Simulation summary

1. TlPO4 (Cmcm): r2SCAN constant-volume specific heat capacity at 298 K 0.343 kJ/(kg K)
2. fcc lanthanum trihydride, hole transport: HSE06 + spin-orbit coupling thermopower at 600 K for a doping level of 1e+18 cm⁻³ 43 μV K⁻¹, thermopower at 600 K for a doping level of 1e+19 cm⁻³ 159 μV K⁻¹, thermopower at 600 K for a doping level of 1e+20 cm⁻³ 74 μV K⁻¹